Simulation summary

At the r2SCAN+D3(BJ) level, bismuth sulfide [#166] (-0.75% biaxial strain in the (0001) plane) (remark: without LO-TO splitting) shows a maximum zone-center phonon frequency (no LO-TO splitting) of 276 cm^-1.

According to SevenNet-0 (machine-learned potential), W3MoFe8 [#156] (remark: without LO-TO splitting) has a maximum zone-center phonon frequency (no LO-TO splitting) of 421 cm^-1.

According to DFT-PBEsol, an isolated sheet of BiSbSe3 (+4.8% biaxial strain in its plane) (remark: without LO-TO splitting) has a maximum zone-center phonon frequency (no LO-TO splitting) of 173 cm^-1.

According to EAM (force field), TaWAl6 [#123] (remark: without LO-TO splitting) has a maximum zone-center phonon frequency (no LO-TO splitting) of 288 cm^-1.

At the MACE-MPA-0 (machine-learned potential) level, TiWIr2 [#123] (remark: without LO-TO splitting) shows a maximum zone-center phonon frequency (no LO-TO splitting) of 215 cm^-1.

At the DFT-PBEsol level, K2TaNbO6 [#38] (-1.5% biaxial strain in the (001) plane) (remark: without LO-TO splitting) shows a maximum zone-center phonon frequency (no LO-TO splitting) of 895 cm^-1.

According to rigid-ion Morse (force field), tetragonal germanium dioxide (remark: without LO-TO splitting) has a maximum zone-center phonon frequency (no LO-TO splitting) of 974 cm^-1. When GeO2 (P42/mnm) is measured, the highest zone-centre phonon is 870 cm⁻¹ (rutile, single crystal, B2g, Raman).

According to DFT-PBEsol, BaAlGa [P-6m2] (remark: without LO-TO splitting) has a maximum zone-center phonon frequency (no LO-TO splitting) of 269 cm^-1.

According to DFT-PBE, BaSr2MgGe2O8 [#164] (on the lattice of BaSr2MgSi2O8) (remark: without LO-TO splitting) has a maximum zone-center phonon frequency (no LO-TO splitting) of 834 cm^-1.

At the PET-OMat-S+D3(BJ) (machine-learned potential) level, Al2TeSe [#8] (remark: without LO-TO splitting) shows a maximum zone-center phonon frequency (no LO-TO splitting) of 446 cm^-1.

At the DFT (r2SCAN) level, thallium bismuth sulfide [#166] (remark: without LO-TO splitting) shows a maximum zone-center phonon frequency (no LO-TO splitting) of 244 cm^-1.

At the PET-OMat-S (machine-learned potential) level, fluorite-type PtAl2 [Fm-3m] (remark: without LO-TO splitting) shows a maximum zone-center phonon frequency (no LO-TO splitting) of 269 cm^-1.

At the PET-OMat-S+D3(BJ) (machine-learned potential) level, In4Se3S [#156] (remark: without LO-TO splitting) shows a maximum zone-center phonon frequency (no LO-TO splitting) of 258 cm^-1.

According to DFT-PBE, SrHgTe2 [R-3m] (remark: without LO-TO splitting) has a maximum zone-center phonon frequency (no LO-TO splitting) of 111 cm^-1.

According to DFT (r2SCAN), BaCaNb2O6 [P4/mmm] (remark: without LO-TO splitting) has a maximum zone-center phonon frequency (no LO-TO splitting) of 672 cm^-1.

At the DFT-PBEsol level, Pb2SSe [P2/m] (+2% biaxial strain in the (010) plane, other dimensions held) (remark: without LO-TO splitting) shows a maximum zone-center phonon frequency (no LO-TO splitting) of 199 cm^-1.